Simulation summary

Within r2SCAN meta-GGA, Ni segregant at the Σ3 (111)[11̄0] STGB in bcc Mo (Γ = 1/0.69 atoms/nm²) (remark: not checked against measurements) is found to have a free surface segregation energy E_seg (bulk Mo substitutional reference, most stable site on either fracture surface, exothermic negative) of -1.23 eV.